Computed values

Formula  Space group  System  Theory  Binding energy from the valence band top [eV]  Binding energy shift [eV]  Initial state part of the shift [eV]  Screening part of the shift [eV]
Zn2SiO4  I-42d  Si 2p core level, reference: silicon, in space group 227  r²SCAN  99.43  0.64  -1.47  2.11